[AM05+U] WTeCrMoO12 (P4, tetragonal) (remark: doubtful: it includes the strain energy of another functional's geometry): enthalpy of mixing ΔH_mix from the P4 end members WTeMo2O12 and WTeCr2O12 = 27.96 meV per atom